Calculated properties

When Ca4ScGa5 [P4/mmm, no. 123] is calculated with r²SCAN, the unscreened plasma energy of free electrons is 5.11 eV, the least unscreened plasma energy over polarisations is 3.96 eV, the lowest plasmon is 12.64 eV, the plasmonic quality −ε1/ε2 at 633 nm is 0.36, the sunlight absorbed by an opaque piece is 35 % and the daylight through a 10 nm film is 29 %.